Computed values

crystal; symmetry; case; method; remark; result
Y2RhSi3; P63/mmc; -; HSE06; doubtful: it includes the strain energy of another functional's geometry; energy of formation -1.08 eV per atom
YScNi2Zn; Imm2, No. 44; -; GGA-PBEsol; -; volume 16.6 Å³ per atom
Y2Fe2CSi2; C2/m; Ga substituting for Si, 1 in 8; GGA-PBEsol; -; density of states within about 0.4 eV of the Fermi level 0.480 states/eV per atom
Ga8N7P; Cm; neutral Ga vacancy (site 4 of 6), 32-atom cell, from the pure elements; HSE06; doubtful: it includes the strain energy of another functional's geometry; defect formation energy 3.64 eV
Ba4SrAu2O8; I4/mmm; neutral Ba vacancy, 60-atom cell; HSE06; -; theoretical widest gap near the Fermi level 2.926 eV
Ru3NiAl6; Amm2; neutral Ru vacancy (next to 9 Al, 4 Ni and 1 Ru), 30-atom cell; r²SCAN; -; density of states within about 0.4 eV of the Fermi level 0.274 states/eV per atom
Zn3Ga5; R-3m; Ag substituting for Zn, 1 in 12; r²SCAN; doubtful; density of states within about 0.4 eV of the Fermi level 0.337 states/eV per atom
SrPtIn4; P21/m, No. 11; neutral native In interstitial, calculated in a cell of 24 atoms; GGA-PBEsol; -; largest shift of a host atom 0.810 Å